First-principles data

With r2SCAN, we obtain for Zr10Sn3Si3 (space group P-62m) a calculated electronic band gap of 0.00 eV.